First-principles data

1. Fe2Hf3Si4 (iron hafnium silicide) (C2/m, monoclinic): PBEsol+DMFT calculated energy gap 0.00 eV
2. Fe2AgGa3 (P4/mmm), on the lattice of Fe2AgAl3: HSE06 calculated energy gap 0.00 eV
3. Co2ZrSi2 (cobalt zirconium silicide) (I4/mmm, tetragonal), +3% biaxial strain in the (100) plane, other dimensions held: v2-sregTM calculated energy gap 0.00 eV
4. Li3LaAs2 (lithium lanthanum arsenide) (P-3m1, trigonal): HSE12 calculated energy gap 1.01 eV
5. Ni2Cu4Al9 intermetallic (P-3m1, trigonal), at 20 GPa: r2SCAN calculated energy gap 0.00 eV
6. Sr2Cu2SiGe3 (Amm2): r2SCAN calculated energy gap 0.00 eV
7. NiCu2 intermetallic (P-3m1, trigonal): LAK calculated energy gap 0.00 eV
8. Sr2Cu2SiGe5 (Amm2, orthorhombic): PBEsol calculated energy gap 0.00 eV
9. Mg2Fe3Ge (magnesium iron germanide) (R-3m, rhombohedral): PBEsol+DMFT calculated energy gap 0.00 eV
10. Ba2RuBiO6 (barium ruthenium bismuth oxide) (Fm-3m, cubic): MVS (remark: not the ground state) calculated energy gap 0.33 eV
11. Mg5Ag6Al intermetallic (Immm, orthorhombic), on the lattice of Mg5Ag6In: HISS calculated energy gap 0.00 eV
12. CdHgSi2P4 (I-4), on the lattice of MgHgSi2P4: r2SCAN calculated energy gap 1.50 eV
13. Ca4BiTe2Br (I4/mmm): HSE06 calculated energy gap 1.84 eV
14. Y5Ti3N8 (yttrium titanium nitride) (R-3m, rhombohedral), -0.8% uniaxial strain along [1-100]: r2SCAN+SOC calculated energy gap 0.00 eV
15. YCr2AlO6 (R3), R3 order with 12% unlike pairs: r2SCAN (remark: not the ground state) calculated energy gap 2.24 eV
16. ScBiS3 (scandium bismuth sulfide) (P21/m, monoclinic): WC calculated energy gap 1.10 eV
17. FeIr6Cu (P4/mmm), -3.6% uniaxial strain along [110]: PBEsol+DMFT calculated energy gap 0.00 eV
18. Sc2MoS (scandium molybdenum sulfide) (R-3m, rhombohedral): SCAN calculated energy gap 0.00 eV
19. VW3S3Se5 (P3m1, trigonal): HSE06+D3(BJ) (remark: doubtful) calculated energy gap 0.54 eV
20. Ag3Cu intermetallic (Pmmn, orthorhombic): HSE06 calculated energy gap 0.00 eV
21. BaSr3Hf4O12 (barium strontium hafnium oxide) (Amm2, orthorhombic): HSE06 (remark: doubtful: the pseudopotential, basis or grid may have caused an error) calculated energy gap 5.06 eV
22. C12H14N2O2Te4 (P21/c, monoclinic): HSE06+D3 calculated energy gap 1.25 eV
23. LiCu3ZrTe4 (lithium copper zirconium telluride) (P-43m, cubic): AM05 calculated energy gap 1.34 eV
24. C16H14IN3S2 (P1), at 6 GPa: B1WC calculated energy gap 3.28 eV